First-principles data

| Crystal | Case | Theory | Remark | Ga 2p3/2 core-level binding energy (CLBE, from the surface's pre-adsorption vacuum level, aligned to one measured peak) [eV] |
|---|---|---|---|---|
| a-InGaZnO4 (6.9 OH/nm²) | surface Ga atom (bonded to 3 O, and to O of the adsorbate; 1.1 Å below the adsorbate-free surface's top heavy atom) beside the adsorbed product of the step O-GaEt2* + H2O → O-GaEt(OH)* + C2H6 (earlier: GaEt3 binds at O-H and loses Et as C2H6), surface coverage 0.86 nm⁻² | r2SCAN ΔSCF on r2SCAN+rVV10 geometries | its lab check passed, but had no case like this; one small patch, and a learned potential made the glass; the surface is metastable, as it has a lower form; its calibration, in a metal, may not carry over; the product may have lower forms | 1122.54 |